{"formula": "Si4CSn2Ge", "sg": "P1", "case": "Cm order with 100% unlike pairs", "xc": "optB88-vdW", "DOS within ~0.4 eV of E_F [states/eV per atom]": 0.185}
{"formula": "monoclinic Ge₅Si₄C₃", "sg": "Pm", "case": "sheared by +3.6% between the [001] and [010] axes", "xc": "rMS-RPBEl", "DOS within ~0.4 eV of E_F [states/eV per atom]": 0.074}
{"formula": "9R-BaRuO3", "sg": "R-3m", "case": "+1.5% uniaxial strain along [1-100], other dimensions held", "xc": "PBEsol", "DOS within ~0.4 eV of E_F [states/eV per atom]": 0.597, "energy difference ΔE with respect to the unstrained lattice [meV per atom]": 1.535, "uniaxial stress (tension positive) [GPa]": 2.715}
{"formula": "monoclinic Si₅Ge₆C", "sg": "Pm", "case": "at 6 gigapascals", "xc": "rev-vdW-DF2", "DOS within ~0.4 eV of E_F [states/eV per atom]": 0.075}
{"formula": "FeSi5", "sg": "I4/mcm", "case": "on the lattice of FeGa5", "xc": "HSE12", "DOS within ~0.4 eV of E_F [states/eV per atom]": 0.275, "spin polarisation near the Fermi level [%]": 35.08, "highest spin magnetic moment among all atomic sites [μ_B]": 3.164}
{"formula": "orthorhombic BiAg₃O₄", "sg": "Amm2", "xc": "HISS+SOC", "DOS within ~0.4 eV of E_F [states/eV per atom]": 0.140}
{"formula": "tetragonal AlGaInTe₄", "sg": "P4̄2₁m", "case": "P4̄ ordering, 33% unlike pairs", "xc": "HSE06", "DOS within ~0.4 eV of E_F [states/eV per atom]": 0.229}
{"formula": "MnCo2Pt9", "sg": "P4/mmm", "xc": "TM", "DOS within ~0.4 eV of E_F [states/eV per atom]": 0.835, "spin polarisation near the Fermi level [%]": -8.61, "highest spin magnetic moment among all atomic sites [μ_B]": 3.755}
{"formula": "orthorhombic Ti₅Ru₆W", "sg": "Cmmm", "xc": "r²SCAN+SOC", "DOS within ~0.4 eV of E_F [states/eV per atom]": 0.659}
{"formula": "hexagonal Ga₂NbZr₃C₂", "sg": "P6̄m2", "xc": "PBEsol", "DOS within ~0.4 eV of E_F [states/eV per atom]": 0.380, "ΔE vs. P3m1 order [meV per atom]": 0.057}
{"formula": "rhombohedral Pd₄CaO₈", "sg": "R3̄m", "xc": "PBEsol", "remark": "doubtful: the average over energy may be far from the value at the Fermi level itself, and can even change the other way", "DOS within ~0.4 eV of E_F [states/eV per atom]": 0.764}
{"formula": "monoclinic CMn₂", "sg": "C2/m", "case": "90° spiral spin structure", "xc": "r²SCAN", "DOS within ~0.4 eV of E_F [states/eV per atom]": 0.657, "highest spin magnetic moment among all atomic sites [μ_B]": 2.435}
{"formula": "ScCu2Ni2In", "sg": "P-4m2", "xc": "r²SCAN", "DOS within ~0.4 eV of E_F [states/eV per atom]": 0.639}
{"formula": "tetragonal IrRu₂Ti₃", "sg": "I4/mmm", "xc": "vdW-DF-cx", "DOS within ~0.4 eV of E_F [states/eV per atom]": 0.936}
{"formula": "PtSi", "sg": "Pnma", "case": "on the lattice of PuSi", "xc": "PBEsol", "DOS within ~0.4 eV of E_F [states/eV per atom]": 0.452}
{"formula": "trigonal SbS", "sg": "P3̄m1", "case": "fixed BiS cell", "xc": "MS2", "DOS within ~0.4 eV of E_F [states/eV per atom]": 0.124}